Computed values

| formula | functional | clearing potential Δμ_clear [eV] | mean surface stress ⟨f⟩ [N/m] | distance to the nearest boundary in the phase diagram [eV] | segregation energy (E_segr) [eV] |
|---|---|---|---|---|---|
| Sn in Si(001) under F at Δμ = −0.23 eV | VASP (PBE) | -0.626 | 0.238 | 0.15 | -0.170 |